Calculated properties

OH/NH-terminated β-Si₃N₄(0001) (6.0 and 6.0 nm⁻², respectively), etch step (*N)2(*NH)SiF + HF(g) + NH3(g) → (*N)2SiF2···*NH2 + NH3(g) (HF adding across the Si-N back bond (to *NH), with NH3 as the proton's relay), cell area 1.50 nm²; HSE06-D3(BJ)//r2SCAN+rVV10 (remark: not checked against measurements; a proton is already shared or passed in the adsorbed state; the surface is metastable, as it has a lower form); E_coads of both molecules before reaction (negative if bound): -1.36 eV